DFT results

Calculations on C_N-C_N in AlN (charge -1, spin 1/2, about Cs symmetry, nucleus: Al with 2 N at 1.89 Å and 2 C at 1.94 to 1.97 Å, 1.97 Å from the atom with the most spin) with HSE06 (remark: the isotropic part lacks core polarization) yield an aluminum-27 A-tensor principal value closest to zero of -35.8 MHz, an intermediate-magnitude principal component of A(²⁷Al) of -77.2 MHz and a largest-magnitude principal value of the ²⁷Al hyperfine tensor of -77.7 MHz.